We ran revTPSS on indium monoantimonide-I and found that its enthalpy of formation is -0.04 eV atom⁻¹. Measurements on it find a formation enthalpy of -30.7 kJ/mol (ZnS type, 298 K). When PdPtNi<sub>2</sub> (R-3m) is calculated with PET-OMat-S (machine-learned potential), the enthalpy of formation is 0.00 eV atom⁻¹. When W5Mo2C7 (Cm) is calculated with r2SCAN meta-GGA, the enthalpy of formation is -0.23 eV atom⁻¹. When TiTa<sub>2</sub>NbC<sub>4</sub> (R3m) is calculated with DFT (PBEsol), the enthalpy of formation is -0.75 eV atom⁻¹.